Calculated properties

NH4Al(CO3)(OH)2 (Pnma), electrons by r2SCAN+SOC -> thermopower S with 1e+18 carriers/cm³ at 300 K -435 μV/K, thermopower S with 1e+19 carriers/cm³ at 300 K -242 μV/K, thermopower S with 1e+20 carriers/cm³ at 300 K -88 μV/K, thermopower S with 1e+21 carriers/cm³ at 300 K -37 μV/K
CsSi(P2O7)F (P21), holes by HSE06+SOC (remark: The holes are so heavy that they may hop rather than move in bands, which the calculation assumes) -> thermopower S with 1e+18 carriers/cm³ at 300 K 750 μV/K, thermopower S with 1e+19 carriers/cm³ at 300 K 551 μV/K, thermopower S with 1e+20 carriers/cm³ at 300 K 353 μV/K, thermopower S with 1e+21 carriers/cm³ at 300 K 158 μV/K
BaMgO2 (P3121), p-type transport by r2SCAN+SOC (remark: The holes are so heavy that they may hop rather than move in bands, which the calculation assumes) -> thermopower S with 1e+18 carriers/cm³ at 300 K 779 μV/K, thermopower S with 1e+19 carriers/cm³ at 300 K 580 μV/K, thermopower S with 1e+20 carriers/cm³ at 300 K 382 μV/K, thermopower S with 1e+21 carriers/cm³ at 300 K 185 μV/K
Cu2S4TaTl (Ama2), p-type transport by r2SCAN+SOC -> thermopower S with 1e+18 carriers/cm³ at 300 K 643 μV/K, thermopower S with 1e+19 carriers/cm³ at 300 K 446 μV/K, thermopower S with 1e+20 carriers/cm³ at 300 K 257 μV/K, thermopower S with 1e+21 carriers/cm³ at 300 K 89 μV/K
Ga3O7SrY (Cmm2), p-type transport by HSE06+SOC -> thermopower S with 1e+18 carriers/cm³ at 300 K 710 μV/K, thermopower S with 1e+19 carriers/cm³ at 300 K 512 μV/K, thermopower S with 1e+20 carriers/cm³ at 300 K 318 μV/K, thermopower S with 1e+21 carriers/cm³ at 300 K 138 μV/K
Be2Se3Zn (Cc), p-type transport by HSE06+SOC -> thermopower S with 1e+18 carriers/cm³ at 300 K 487 μV/K, thermopower S with 1e+19 carriers/cm³ at 300 K 295 μV/K, thermopower S with 1e+20 carriers/cm³ at 300 K 129 μV/K, thermopower S with 1e+21 carriers/cm³ at 300 K 44 μV/K
Hg2Se3Zn (Cc), p-type transport by r2SCAN+SOC (remark: The undoped crystal's own electrons and holes change the coefficient by 10 μV/K or more up to 10¹⁹ per cm³ at 300 K, up to 10²⁰ at 600 K and up to 10²⁰ at 900 K, and the second set's often at heavier doping and lower temperature too. Those values, of which some even have their sign reversed, hang on the gap, and on giving electrons and holes the same relaxation time. r2SCAN usually makes a gap too narrow. HSE06 gives these bands a gap of 0.47 eV) -> thermopower S with 1e+18 carriers/cm³ at 300 K -26 μV/K, thermopower S with 1e+19 carriers/cm³ at 300 K 220 μV/K, thermopower S with 1e+20 carriers/cm³ at 300 K 127 μV/K, thermopower S with 1e+21 carriers/cm³ at 300 K 50 μV/K
Sr2GeTe2S2 (P21/m), electrons by r2SCAN+SOC (remark: The undoped crystal's own electrons and holes change the coefficient by 10 μV/K or more up to 10¹⁹ per cm³ at 900 K, and the second set's often at heavier doping and lower temperature too. Those values hang on the gap, and on giving electrons and holes the same relaxation time. r2SCAN usually makes a gap too narrow. HSE06 gives these bands a gap of 0.99 eV) -> thermopower S with 1e+18 carriers/cm³ at 300 K -420 μV/K, thermopower S with 1e+19 carriers/cm³ at 300 K -228 μV/K, thermopower S with 1e+20 carriers/cm³ at 300 K -78 μV/K, thermopower S with 1e+21 carriers/cm³ at 300 K -35 μV/K
GaAl2N3 (Cc), holes by HSE06+SOC -> thermopower S with 1e+18 carriers/cm³ at 300 K 698 μV/K, thermopower S with 1e+19 carriers/cm³ at 300 K 500 μV/K, thermopower S with 1e+20 carriers/cm³ at 300 K 304 μV/K, thermopower S with 1e+21 carriers/cm³ at 300 K 127 μV/K
CuInSTe (Cc), mobile electrons by HSE06+SOC -> thermopower S with 1e+18 carriers/cm³ at 300 K -227 μV/K, thermopower S with 1e+19 carriers/cm³ at 300 K -81 μV/K, thermopower S with 1e+20 carriers/cm³ at 300 K -27 μV/K
Mg2O6SbSc (R3), p-type transport by HSE06+SOC -> thermopower S with 1e+18 carriers/cm³ at 300 K 786 μV/K, thermopower S with 1e+19 carriers/cm³ at 300 K 588 μV/K, thermopower S with 1e+20 carriers/cm³ at 300 K 390 μV/K, thermopower S with 1e+21 carriers/cm³ at 300 K 198 μV/K
AgAsF6Se3 (C2/m), p-type transport by r2SCAN+SOC -> thermopower S with 1e+18 carriers/cm³ at 300 K 667 μV/K, thermopower S with 1e+19 carriers/cm³ at 300 K 469 μV/K, thermopower S with 1e+20 carriers/cm³ at 300 K 274 μV/K, thermopower S with 1e+21 carriers/cm³ at 300 K 94 μV/K